First-principles data

r2SCAN predicts that an O atom (neighbours Ga at 1.84 Å (which has 3 O), Zn at 2.07 Å (4 O), Zn at 2.12 Å (4 O), In at 2.18 Å (6 O); 2.47 Å from the defect) at an O vacancy (charge +1; the missing O was bonded to 2 In, 1 Ga and 1 Zn; nearest metals Ga at 1.7 Å, Zn at 2.0 Å, In at 2.5 Å, In at 2.9 Å and Ga at 3.2 Å) in low-density amorphous structure of InGaZnO4 at 5.53 grams per cubic centimetre (remark: not checked against measurements; a learned potential made the glass; this form is never the stable one in HSE06) has an isotropic ¹⁷O hyperfine coupling of -41.6 MHz, a principal ¹⁷O hyperfine value (smallest in size) of -30.6 MHz, a principal ¹⁷O hyperfine value (middle in size) of -30.9 MHz and a principal ¹⁷O hyperfine value (largest in size) of -63.5 MHz.